Calculations on the point defect Sb<sub>Mo</sub> (site 3 of 3) in TiMo<sub>3</sub>S<sub>5</sub>Se<sub>3</sub> [Cm] (sublattice concentration 1/6) with r2SCAN+rVV10 yield an energy of substitution of 3.92 eV.

Calculations on I substituting for Te in W3MoSe6Te2 [Cm] (1 in 4) with TPSS (remark: doubtful: it includes the strain energy of another functional's geometry) yield an energy of substitution of 1.20 eV.

Calculations on the point defect Ba<sub>Sr</sub> in Sr<sub>2</sub>CuO<sub>3</sub> (distrontium copper trioxide) [Immm] (sublattice concentration 1/10) with MACE-MPA-0 (machine-learned potential) yield an energy of substitution of 0.65 eV.

Calculations on the point defect As<sub>Te</sub> (3-fold site) in BaYAgTe<sub>3</sub> [Cmcm] (sublattice concentration 1/18) with HSE06 (remark: doubtful) yield an energy of substitution of 2.03 eV.